Calculated properties

| Crystal | Space group | Theory | Remark | Result |
|---|---|---|---|---|
| C₂ScV | P6₃/mmc | DFT-r2SCAN | metallic, and in good metals electrons carry most of the heat | B/G 1.42; longitudinal sound velocity vL 9.41 km s⁻¹; transverse elastic wave velocity vt 5.68 km s⁻¹; average sound speed v_avg 6.28 km s⁻¹; TD 851 K; minimum phonon thermal conductivity 2.4 W m-1 K-1 |
| Li₂O₁₃V₆ | C2/m | r2SCAN+U | - | normalized volume derivative of the magnetic moment, (V/M)(dM/dV) 0.54; bulk modulus 111 GPa |
| AlCa₄Mg₃ | P4/mmm | DFT-r2SCAN | - | plasma frequency 4.88 eV; rms electron group velocity at EF 6.45 ×10⁵ m/s; bulk resistivity × electron mean free path 14.2 ×10⁻¹⁶ Ω m²; minimum plasma frequency 4.48 eV; maximum plasma frequency 5.07 eV; resistivity–mean free path product along the best axis 13.1 ×10⁻¹⁶ Ω m² |
| AlCuZr₄ | I422 | DFT-r2SCAN | metallic, and in good metals electrons carry most of the heat | B/G 3.56; longitudinal sound velocity vL 4.87 km s⁻¹; transverse elastic wave velocity vt 2.20 km s⁻¹; average sound speed v_avg 2.48 km s⁻¹; TD 272 K; minimum phonon thermal conductivity 0.70 W m-1 K-1 |
| GaSmZn | P6₃/mmc | DFT-r2SCAN | - | ratio of absorption cross-section to particle volume for a small sphere suspended in water at wavelengths of 400 to 700 nm 18 μm²/μm³; ratio of absorption cross-section to particle volume for a small sphere suspended in water at wavelengths of 700 to 1350 nm 6.7 μm²/μm³ |
| Al₄Co₃Zn | P4/mmm | DFT-r2SCAN | - | Co 3d PDOS at EF (states/eV/Co atom) 0.32; Zn 3d PDOS at EF (states/eV/Zn atom) 0.007; Al 3p PDOS at EF (states/eV/Al atom) 0.11 |
| Li2Sn5 | P4/mbm | DFT-r2SCAN | - | Sn 5s PDOS at EF (states/eV/Sn atom) 0.081; Sn 5p PDOS at EF (states/eV/Sn atom) 0.42 |
| IrNiTaV | Pmmm | DFT-r2SCAN | - | reflectivity (450 nm) 55 %; reflectivity (550 nm) 60 %; reflectivity (633 nm) 60 %; reflectivity (650 nm) 60 % |
| CoCr₄Ti₉ | P6₃/mmc | DFT-r2SCAN | - | Co magnetic moment 0.49 Bohr magnetons |
| Ta6AlSn | Pm-3 | DFT-r2SCAN | - | cell volume per atom 18.0 Å³/atom |
| F₅Mn₆O₇ | Cm | r2SCAN+U | - | B/G 2.05; longitudinal sound velocity vL 6.68 km s⁻¹; transverse elastic wave velocity vt 3.63 km s⁻¹; average sound speed v_avg 4.05 km s⁻¹; TD 543 K; minimum phonon thermal conductivity 1.6 W m-1 K-1 |
| Ag₂IrLa₅ | Pbam | DFT-r2SCAN | - | ΔEf -0.39 eV per atom |
| Ca3In | P63/mmc | DFT-r2SCAN | - | cell volume per atom 32.9 Å³/atom |
| MoO₆TiZr | Pc | r2SCAN+U | - | magnitude of the Ti quadrupole coupling constant 13.9 MHz; highest ν_NQR(Ti) 2.91 MHz; zz component of the Mo electric-field-gradient tensor in its principal axis system -10.7 ×10²¹ V/m²; electric field gradient asymmetry η at the molybdenum nucleus 0.23; magnitude of the Mo quadrupole coupling constant 5.70 MHz; highest ν_NQR(Mo) 1.69 MHz |
| Ta₂Te₆W | C2/m | r2SCAN+rVV10 | - | colour parameter L* 69; colour parameter a* 0.00; colour coordinate b* 0.00; C* 0.00 |
| InMgSr₃ | Cmcm | DFT-r2SCAN | - | colour parameter L* 78; colour parameter a* 2; colour coordinate b* -2; C* 3 |
| NH₄ZrF₅·H₂O | P2₁/c | r2SCAN+rVV10 | - | B/G 2.26; longitudinal sound velocity vL 4.25 km s⁻¹; transverse elastic wave velocity vt 2.24 km s⁻¹; average sound speed v_avg 2.51 km s⁻¹; TD 356 K; minimum phonon thermal conductivity 1.1 W m-1 K-1 |
| IrPtSr₂Zn₆ | Fm3̄m | DFT-r2SCAN | - | reflectivity (450 nm) 39 %; reflectivity (550 nm) 34 %; reflectivity (633 nm) 31 %; reflectivity (650 nm) 30 % |
| AgCeF₆Tl | P3̄1c | DFT-r2SCAN | - | minimum Ce–F interatomic distance 2.17 angstrom; minimum Ag–F interatomic distance 2.46 angstrom; minimum Tl–F interatomic distance 2.78 angstrom |
| LaMg₂Pt₂ | I4/mmm | DFT-r2SCAN | - | shear modulus G 23.3 GPa; Young modulus 64.4 GPa; lateral contraction ratio ν 0.38; density ρ 9.09 g/cm³; bulk modulus 90.9 GPa; universal anisotropy factor AU 0.48 |
| Gd₂In | P6₃/mmc | DFT-r2SCAN | - | Bader volume averaged over Gd sites 23.4 Å³; Bader volume averaged over In sites 39.8 Å³ |
| CrO₁₁P₄ | P2₁/c | DFT-HSE06 | - | calculated band gap Eg 3.98 eV |
| Na3Sr2TcO6 | C2/m | DFT-r2SCAN | - | effective mass of electrons at an angle of 3° to the crystallographic c axis 17 m₀ |
| Ba₂Ga₃Zn₆ | P6̄2m | DFT-r2SCAN | - | wavelength of the reflectance dip 480 nm; reflectivity at the bottom of the spectral dip 46 % |